{"compound": "rhombohedral Ba2GeO3", "space_group": "R-3m, No. 166", "method": "r²SCAN", "volume per atom [A^3/atom]": 36.3}
{"compound": "rhombohedral Co6Ir intermetallic", "space_group": "R-3m, No. 166", "method": "r²SCAN", "volume per atom [A^3/atom]": 11.6}
{"compound": "tetragonal molybdenum carbide (Mo7C2)", "space_group": "I4/mmm, No. 139", "method": "r²SCAN", "volume per atom [A^3/atom]": 13.6}
{"compound": "Fe7Mo3O18", "space_group": "Cmmm", "method": "r2SCAN+U", "volume per atom [A^3/atom]": 11.9}
{"compound": "rhombohedral Sn2GeSi", "space_group": "R3m, No. 160", "method": "r²SCAN", "volume per atom [A^3/atom]": 27.9}
{"compound": "monoclinic CoBTe3", "space_group": "C2/m, No. 12", "method": "r2SCAN+rVV10", "volume per atom [A^3/atom]": 22.0}
{"compound": "triclinic Co2B2O3Se3", "space_group": "P-1, No. 2", "method": "r2SCAN+rVV10", "volume per atom [A^3/atom]": 14.3}
{"compound": "orthorhombic La2Ni intermetallic", "space_group": "Pnma, No. 62", "system": "no spin", "method": "r²SCAN", "volume per atom [A^3/atom]": 26.9}
{"compound": "Ti2Ta4Cr11Si", "space_group": "P-3m1", "method": "r²SCAN", "volume per atom [A^3/atom]": 13.5}
{"compound": "monoclinic titanium tantalum carbide (Ti2TaC)", "space_group": "P21/m, No. 11", "method": "r²SCAN", "volume per atom [A^3/atom]": 14.4}
{"compound": "Mo3O4F4", "space_group": "P3m1", "method": "r2SCAN+rVV10", "volume per atom [A^3/atom]": 12.8}
{"compound": "tetragonal lithium copper aluminum telluride (LiCu3Al4Te8)", "space_group": "P-4, No. 81", "method": "r²SCAN", "volume per atom [A^3/atom]": 27.9}
{"compound": "trigonal AlGaMnTe3Se", "space_group": "P3m1, No. 156", "method": "r2SCAN+rVV10", "volume per atom [A^3/atom]": 28.3}
{"compound": "orthorhombic potassium titanium nitride (K3Ti3N5)", "space_group": "Cmc21, No. 36", "method": "HSE", "volume per atom [A^3/atom]": 15.8}
{"compound": "MgVO2", "space_group": "R-3m", "method": "r2SCANh", "volume per atom [A^3/atom]": 9.5}
{"compound": "tetragonal Fe6BeGa intermetallic", "space_group": "P4/mmm, No. 123", "method": "GGA-PBEsol", "volume per atom [A^3/atom]": 10.8}
{"compound": "ScWP2", "space_group": "P63/mmc", "method": "r2SCAN+rVV10", "volume per atom [A^3/atom]": 16.3}
{"compound": "monoclinic rhodium boride (Rh5B2)", "space_group": "C2/c, No. 15", "system": "no spin", "method": "r²SCAN", "volume per atom [A^3/atom]": 11.7}
{"compound": "orthorhombic AlSr2SbO5", "space_group": "Pbcm, No. 57", "method": "r²SCAN", "volume per atom [A^3/atom]": 14.0}
{"compound": "tetragonal strontium niobium oxide (Sr4Nb3O10)", "space_group": "I4/mmm, No. 139", "method": "r²SCAN", "volume per atom [A^3/atom]": 13.8}
{"compound": "Zr9C8Sb2", "space_group": "R-3m", "method": "r²SCAN", "volume per atom [A^3/atom]": 15.5}
{"compound": "H2Si3CO5", "space_group": "Fmm2", "method": "r2SCAN+rVV10", "volume per atom [A^3/atom]": 15.1}
{"compound": "orthorhombic zirconium germanide (ZrGe3)", "space_group": "Pmma, No. 51", "method": "r²SCAN", "volume per atom [A^3/atom]": 19.4}
{"compound": "monoclinic Sc2SrSiO6", "space_group": "P21/c, No. 14", "method": "r²SCAN", "volume per atom [A^3/atom]": 12.9}